Simulation summary

Calculations on an O atom (bonded to 3 In and 1 Zn at 2.04 to 2.28 Å) (the higher in coupling of 2 such) in amorphous ternary oxide containing indium and zinc in a mole ratio of 2 to 1 (quenched structure 7, no defects) with LAK on r²SCAN geometries (remark: such values missed their lab check; a learned potential made the glass) yield a nuclear quadrupole coupling constant C_Q of ¹⁷O of 2.45 MHz. With DFT-r2SCAN, we obtain for the complex formed by an aluminum vacancy defect and a nitrogen substitutional on oxygen in θ-Al2O3 [C2/m] (charge +4, at a 3-fold site of O, Cs symmetry, local vibrational mode: the 3rd highest of 3, mostly of atoms other than the defect's N) (remark: the structure may be metastable in r2SCAN) a kinetic energy distribution (KED) fraction for the most strongly contributing of 3 O atoms located 1.25 Å from the defect N of 0.36, a fraction of the mode's kinetic energy on an O atom 1.25 Å from the defect's N (2nd largest fraction among 3 such atoms) of 0.35 and a fractional contribution to the mode's kinetic energy from the 3rd largest contributor of 3 oxygen atoms 1.25 Å from the defect's nitrogen of 0.28.